Computed values

We ran DFT-HSE06 on Na3TaF8 (C2/c) and found that its calculated Eg^dir is 6.703 eV.
We ran DFT-PBEsol on Rb1 Se2 Yb1 (R3̄m) (+1% biaxial strain in the (0001) plane) (remark: 4f levels left out) and found that its calculated Eg^dir is 2.683 eV.
When Sn3Zr2SSe9 (P3m1) is calculated with HSE06+D3, the calculated Eg^dir is 1.626 eV.
We ran GW (G0W0 from r2SCAN) on La2Nb2SiO9 (C2/m) and found that its calculated Eg^dir is 1.696 eV.
We ran HSE06+D3(BJ) on C₈H₃₂N₄O₁₆P₄ (I4̄) and found that its calculated Eg^dir is 7.473 eV.
We ran r2SCAN+D3(BJ) on Bi6 S2 Te7 (C2/m) (-4.5% biaxial strain in the (100) plane) and found that its calculated Eg^dir is 0.883 eV.
We ran SCAN on ordered Mg₀.₅Hg₀.₂₅Cd₀.₂₅Te (P3m1) (on the lattice of Mg2HgZnTe4) and found that its calculated Eg^dir is 0.852 eV.
When Al8 As1 N2 P3 Sb2 (C2) (on the lattice of Ga8N2AsP3Sb2) is calculated with DFT-HSE06, the calculated Eg^dir is 1.587 eV and the median photon energy of the optical transitions is 4.978 eV.
When Sn3Ge4SeTe6 (C2/m) is calculated with DFT-HSE06, the calculated Eg^dir is 0.503 eV.
We ran HISS on C₄H₉NO₄Se (Pc) (at 4 GPa) and found that its calculated Eg^dir is 5.586 eV and its orientationally averaged effective hole mass (harmonic average) is 1.430 m₀.
When post-aragonite calcium carbonate (Pmmn) is calculated with mTASK, the calculated Eg^dir is 6.519 eV.
We ran DFT-HSE06 on zinc monoxide (P3m1) and found that its calculated Eg^dir is 2.410 eV and its median photon energy of the optical transitions is 10.11 eV. In the lab, ZnO (P63mc) shows a band gap of 3.4 eV (298 K).
When Mn1 Na2 Se4 Si1 (P4̄) is calculated with HSE12, the calculated Eg^dir is 3.309 eV and the maximum site-projected spin moment is 4.464 μB.
When C2H12Ga2N2 (P21/c) (+2.25% shear strain between [001] and [010]) is calculated with r2SCAN+rVV10, the calculated Eg^dir is 5.186 eV.
We ran LAK on Sr2OSe (P4/nmm) and found that its calculated Eg^dir is 3.012 eV.
When Sn2SO5 (P-421c) is calculated with HISS, the calculated Eg^dir is 5.037 eV.